Simulation summary

Within HSE06 on r2SCAN geometries, an O atom (bonded to 1 In, 1 Ga and 1 Zn; 3.93 Å from the defect) at an O vacancy holding one H (charge -1; as H on metal; the missing O was bonded to 3 In; nearest metals In at 1.9 Å, In at 2.0 Å, In at 2.2 Å, Zn at 3.0 Å and In at 3.1 Å) in InGaZnO₄ in the amorphous phase (remark: such values missed their lab check; a learned potential made the glass; it may ionize in a larger cell; metals trap two of the electrons, and in HSE06 such forms are almost never as stable as charge +1) is found to have an oxygen-17 quadrupolar coupling C_Q of 4.02 MHz.